First-principles data

Crystal & System & Method & Remark & Binding energy of the complex (V(Hf)^{-4} + V(O)^{+2} -> (V(Hf)–V(O))^{-2}, > 0 is attractive) [eV] & Binding energy of the complex (V(Hf)^{-4} + V(O)^{+1} -> (V(Hf)–V(O))^{-3}, > 0 is attractive) [eV] \\
\hline
baddeleyite-type HfO2 & oxygen–hafnium divacancy & hybrid DFT (HSE06) & v_Hf(-4) may not be converged & 3.44 & 1.93 \\